zinc cadmium oxide Zn2CdO3 (Cmc21), +3% biaxial strain in the (001) plane, other dimensions held
functional: PET-OMat-S+D3(BJ) (machine-learned potential)
remark: without LO-TO splitting
top zone-centre optical mode: 473 cm^-1